Computed values

According to rigid-ion Morse (force field), the (11-20) surface plane of LiNbO3-type GeO3Zn (10.2 Å slab) has a surface energy γ of 1.9 J/m^2.
According to r²SCAN, the (001) surface of TiAl2 in I41/amd (12.1 Å film) (remark: doubtful: it includes the strain energy of another functional's geometry) has a surface energy γ of 1.7 J/m^2.
At the GGA-PBE level, the (100) surface plane of tetragonal HfNiSi2V in No. 119 (5.6 Å slab) (remark: doubtful: it includes the strain energy of another functional's geometry) shows a surface energy γ of 2.0 J/m^2.
According to GGA-PBE, the (11-20) surface plane of rhombohedral Ag2In in No. 160 (9.1 Å slab) (remark: doubtful: it includes the strain energy of another functional's geometry) has a surface energy γ of 0.5 J/m^2.
According to GGA-PBEsol, the (100) surface of GaSb in I-4m2 (11.1 Å film) (remark: doubtful: it includes the strain energy of another functional's geometry) has a surface energy γ of 0.4 J/m^2.
At the GGA-PBE level, the (110) surface plane of tetragonal Mg3O4Zn in No. 123 (4.3 Å slab) shows a surface energy γ of 0.8 J/m^2.
At the r²SCAN level, the (110) surface plane of tetragonal Mo3Nb2 in No. 139 (9.0 Å slab) shows a surface energy γ of 2.7 J/m^2.
According to DFT-LDA, the (100) surface plane of orthorhombic Al3AsGa2Sb4 in No. 44 (6.5 Å slab) (remark: doubtful: it includes the strain energy of another functional's geometry) has a surface energy γ of 0.8 J/m^2.
When Pd (fcc, Fm-3m) is measured, the mean surface energy is 2.1 J/m². At the r²SCAN level, the (001) surface plane of Pd (11.7 Å slab) shows a surface energy γ of 1.7 J/m^2.
At the GGA-PBEsol level, the (010) surface plane of orthorhombic AuPdSn8 in No. 21 (11.7 Å slab) (remark: doubtful: it includes the strain energy of another functional's geometry) shows a surface energy γ of 0.5 J/m^2.
According to MACE-MPA-0 (machine-learned potential), the (10-10) surface plane of trigonal MgO6Zn5 in No. 157 (14.6 Å slab) has a surface energy γ of 0.9 J/m^2.
At the GGA-PBE level, the (100) surface of InAl2P2As in Imm2 (8.0 Å film) (remark: doubtful: it includes the strain energy of another functional's geometry) shows a surface energy γ of 0.7 J/m^2.
At the LAK level, the (100) surface plane of orthorhombic IrSSb in No. 31 (7.7 Å slab) (remark: doubtful: it includes the strain energy of another functional's geometry) shows a surface energy γ of 1.3 J/m^2.
According to GGA-PBE, the (11-20) surface plane of rhombohedral NaNbO3 in No. 161 (5.5 Å slab) (remark: doubtful: it includes the strain energy of another functional's geometry) has a surface energy γ of 0.7 J/m^2.
At the SevenNet-0 (machine-learned potential) level, the (110) surface of BeFeNi2 in P4/mmm (7.2 Å film) shows a surface energy γ of 1.9 J/m^2.
According to GGA-PBEsol, the (100) surface plane of tetragonal BaO3Zr in No. 140 (11.9 Å slab) (remark: doubtful: it includes the strain energy of another functional's geometry) has a surface energy γ of 1.2 J/m^2.